Calculated properties

Compound  Space group  Functional  Density of states within about 0.2 eV of the Fermi level [states/eV per atom]
orthorhombic N2 Sc1 Ti1  No. 59  RPBE  0.330